We ran r²SCAN on V_Ti⁰ (14-fold site) in Ti3Co intermetallic (Cmcm, #63) (24-atom simulation cell, Co-rich chemical potentials) and found that its E_f is 2.53 eV. We ran HSE03 on strontium hexafluorogermanate (Immm, #71) and found that its calculated electronic band gap is 8.35 eV.